Simulation summary

- HfZr2GeO8 [Amm2]: DFT (PBEsol) average volume per atom 10.8 Å³/atom